First-principles data

Task: estimate the HISS result for an O vacancy decorated with 2 H near the interface of amorphous HfO₂ on amorphous SiO₂ (model no. 2) (within non-crystalline HfO₂, 0.3 Å from interface no. 1) (remark: one site in one model; a metastable level in HSE06; the same calculation in HSE06 missed its lab check).
Answer: +1/0 trap level above the valence band edge of amorphous HfO₂ 2.30 eV